DFT results

Within r2SCAN+rVV10, Ge2SbAs3 (Pbam) is found to have a density of 5.41 g/cc, an energy relative to competing phases of -1 meV per atom and an E_coh per atom of 3.40 eV per atom.
Nd2SmGa5O12 (I4_1/acd, No. 142) was studied in DFT-r2SCAN, where its density equals 6.65 g/cc and its energy relative to competing phases equals 0 meV per atom.